An O atom (bonded to 2 In and 1 Ga; to 2 In, 1 Ga and 1 Zn without the defect; 3.26 Å from the defect) at interstitial H (charge -1; as a hydroxyl; nearest metals Zn at 2.3 Å, Ga at 2.3 Å, In at 2.6 Å, In at 2.8 Å and In at 2.8 Å) in low-density amorphous InGaZnO₄ (4.75 g/cm³) was studied in LAK on r²SCAN geometries (remark: such values missed their lab check; a learned potential made the glass; it may ionize in a larger cell; metals trap two of the electrons, and in HSE06 such forms are almost never as stable as charge +1; includes a lasting rearrangement of the glass; the sign means little, as η is near 1), where its quadrupole coupling C_Q of ¹⁷O equals -4.36 MHz.